Formula	Case	Functional	Remark	Interatomic distance between bonded O and H atoms [Å]	Interatomic distance between bonded O and Si atoms [Å]	H···acceptor distance of the hydrogen bond accepted from O [Å]	H···acceptor distance of the hydrogen bond donated to O [Å]	Vertical position with respect to the top non-H surface atom prior to adsorption [Å]
amorphous SiO2 surface at a coverage of 4.1 OH per nm²	O atom (in H3OSi; bonded to H and Si; accepting an H bond from O, donating an H bond to O) of the adsorbed product of the step O-SiH2I* + H2O → O-SiH2(OH)* + HI (earlier: SiH2I2 binds at O-H and loses I as HI), adsorption density 0.69 nm⁻²	r2SCAN+rVV10	one small patch, and a learned potential made the glass; the surface is metastable, as it has a lower form; the product may have lower forms	0.98	1.64	1.76	1.78	0.6